TaCoNiAl (space group P4mm), with the lattice vectors of TaRuNiAl by LDA => density of states within about 0.2 eV of the Fermi level 1.100 states/eV per atom, mean Fermi velocity 2.861 10⁵ m/s, largest spin moment on one atom 0.000 μB
hexagonal silver oxide, with the lattice vectors of Ag2F by RPBE => density of states within about 0.2 eV of the Fermi level 0.867 states/eV per atom, mean Fermi velocity 2.386 10⁵ m/s
IrCuAl (space group P3m1) by PBE => density of states within about 0.2 eV of the Fermi level 0.437 states/eV per atom, mean Fermi velocity 5.514 10⁵ m/s
HfTi2N3 (space group P-3m1) by PBE => density of states within about 0.2 eV of the Fermi level 0.376 states/eV per atom
ordered Nb0.5Ta0.5C (space group P4/nmm), with the lattice vectors of HfTaC2 by PBEsol => density of states within about 0.2 eV of the Fermi level 0.364 states/eV per atom
AuGa2 (space group Fm-3m), uniaxially strained by +1.5% along [001] by r2SCAN => density of states within about 0.2 eV of the Fermi level 0.293 states/eV per atom, mean Fermi velocity 11.50 10⁵ m/s, Drude plasma energy (mean over directions) 7.723 eV, Drude plasma energy (in the basal plane) 7.616 eV, Drude plasma energy (along c) 7.931 eV, resistivity times mean free path, ρλ (mean over directions) 10.54 10⁻¹⁶ Ω m²
gamma-CuTi-type TiAg, under biaxial strain of -1.5% in the (001) plane by r2SCAN => density of states within about 0.2 eV of the Fermi level 0.480 states/eV per atom, Drude plasma energy (mean over directions) 4.519 eV, Drude plasma energy (in the basal plane) 4.880 eV, Drude plasma energy (along c) 3.693 eV, resistivity times mean free path, ρλ (mean over directions) 16.56 10⁻¹⁶ Ω m², resistivity times mean free path, ρλ (in the basal plane) 16.24 10⁻¹⁶ Ω m²
TiRhCuAl (space group P4mm) by PBE => density of states within about 0.2 eV of the Fermi level 0.780 states/eV per atom, mean Fermi velocity 3.070 10⁵ m/s
NbRu2Al (space group Fm-3m) by r2SCAN => density of states within about 0.2 eV of the Fermi level 0.042 states/eV per atom
nickeline (NiAs) (space group P63/mmc), at 15 GPa by r2SCAN => density of states within about 0.2 eV of the Fermi level 0.389 states/eV per atom, mean Fermi velocity 6.687 10⁵ m/s, Drude plasma energy (mean over directions) 6.993 eV, Drude plasma energy (in the basal plane) 6.859 eV, Drude plasma energy (along c) 7.253 eV, resistivity times mean free path, ρλ (mean over directions) 8.577 10⁻¹⁶ Ω m²
CaNi2Ge2 (space group I4/mmm) by PBEsol => density of states within about 0.2 eV of the Fermi level 0.613 states/eV per atom, shear modulus (Hill average) 41.35 GPa, Young's modulus (Hill average) 108.9 GPa, elastic constant C11 167.5 GPa, elastic constant C12 43.45 GPa, elastic constant C13 79.30 GPa
AlI (aluminum monoiodide) (space group P6_3/mmc) by LDA => density of states within about 0.2 eV of the Fermi level 0.179 states/eV per atom, mean Fermi velocity 5.988 10⁵ m/s
MgCu2-type ZrW2, under biaxial strain of -1% in the (110) plane by rev-vdW-DF2 => density of states within about 0.2 eV of the Fermi level 0.460 states/eV per atom
TiWRuIr (space group P4mm) by LDA => density of states within about 0.2 eV of the Fermi level 0.981 states/eV per atom, mean Fermi velocity 2.803 10⁵ m/s
hexagonal niobium diboride by PBEsol => density of states within about 0.2 eV of the Fermi level 0.330 states/eV per atom, mean Fermi velocity 8.351 10⁵ m/s, shear modulus (Hill average) 217.6 GPa, Young's modulus (Hill average) 526.7 GPa, elastic constant C11 617.2 GPa, elastic constant C12 124.8 GPa [expt.: Young's modulus 630 GPa]
Hf3MoN4 (space group P-6m2) by r2SCAN => density of states within about 0.2 eV of the Fermi level 0.483 states/eV per atom, shear modulus (Hill average) 129.8 GPa, Young's modulus (Hill average) 338.7 GPa, elastic constant C11 514.6 GPa, elastic constant C12 172.8 GPa, elastic constant C13 168.8 GPa
Mo3Ag (space group Pm-3m) by PBEsol => density of states within about 0.2 eV of the Fermi level 0.606 states/eV per atom, mean Fermi velocity 6.322 10⁵ m/s, shear modulus (Hill average) 97.35 GPa, Young's modulus (Hill average) 257.9 GPa, elastic constant C11 303.9 GPa, elastic constant C12 215.2 GPa
C54 titanium disilicide, uniaxially strained by -1.5% along [010] by PBE => density of states within about 0.2 eV of the Fermi level 0.369 states/eV per atom, energy relative to the unstrained cell 3.272 meV/atom, uniaxial stress, positive in tension -4.878 GPa
AlCu (space group P63/mmc) by r2SCAN => density of states within about 0.2 eV of the Fermi level 0.373 states/eV per atom, mean Fermi velocity 10.69 10⁵ m/s
Pt2Si (space group I4/mmm), +1.5% uniaxial strain along [100] by PBE => density of states within about 0.2 eV of the Fermi level 0.265 states/eV per atom, mean Fermi velocity 10.07 10⁵ m/s, energy relative to the unstrained cell 1.720 meV/atom, uniaxial stress, positive in tension 2.281 GPa
CsCl-type RhIn by r2SCAN => density of states within about 0.2 eV of the Fermi level 0.529 states/eV per atom, mean Fermi velocity 4.242 10⁵ m/s, Drude plasma energy (mean over directions) 5.069 eV, resistivity times mean free path, ρλ (mean over directions) 13.12 10⁻¹⁶ Ω m²
AlWC2 (space group P-6m2) by PBEsol => density of states within about 0.2 eV of the Fermi level 0.236 states/eV per atom, mean Fermi velocity 7.939 10⁵ m/s, shear modulus (Hill average) 101.1 GPa, Young's modulus (Hill average) 266.9 GPa, Drude plasma energy (mean over directions) 6.062 eV, Drude plasma energy (in the basal plane) 5.521 eV
NiCoSi2 (space group P4/mmm) by PBE => density of states within about 0.2 eV of the Fermi level 0.560 states/eV per atom, mean Fermi velocity 3.917 10⁵ m/s
RuWMo2 (space group Fm-3m) by LDA => density of states within about 0.2 eV of the Fermi level 1.228 states/eV per atom, mean Fermi velocity 3.757 10⁵ m/s
LuAu2 (space group I4/mmm) by LDA => density of states within about 0.2 eV of the Fermi level 0.310 states/eV per atom, mean Fermi velocity 7.192 10⁵ m/s
InGaP2 (space group P4/mmm) by PBE+SOC => density of states within about 0.2 eV of the Fermi level 0.542 states/eV per atom
kotulskite (palladium monotelluride) (space group P6_3/mmc), under biaxial strain of -0.75% in the (0001) plane by RPBE => density of states within about 0.2 eV of the Fermi level 0.486 states/eV per atom, mean Fermi velocity 6.002 10⁵ m/s
hcp cadmium, uniaxially strained by -0.8% along [0001] by r2SCAN => density of states within about 0.2 eV of the Fermi level 0.206 states/eV per atom, mean Fermi velocity 14.91 10⁵ m/s
rock-salt niobium nitride by PBE => density of states within about 0.2 eV of the Fermi level 0.452 states/eV per atom, mean Fermi velocity 8.684 10⁵ m/s
GaCu2 (space group I4/mmm), with the lattice vectors of ScCu2 by PBEsol => density of states within about 0.2 eV of the Fermi level 0.315 states/eV per atom, mean Fermi velocity 10.08 10⁵ m/s
TiTa2Ru3 (space group P4/mmm) by PBEsol => density of states within about 0.2 eV of the Fermi level 0.883 states/eV per atom, shear modulus (Hill average) 90.81 GPa, Young's modulus (Hill average) 244.1 GPa, elastic constant C11 405.5 GPa, elastic constant C12 168.1 GPa, elastic constant C13 212.1 GPa
TaNb2 (space group I4/mmm) by PBEsol => density of states within about 0.2 eV of the Fermi level 1.350 states/eV per atom, mean Fermi velocity 4.935 10⁵ m/s, shear modulus (Hill average) 47.30 GPa, Young's modulus (Hill average) 131.1 GPa, elastic constant C11 279.9 GPa, elastic constant C12 144.4 GPa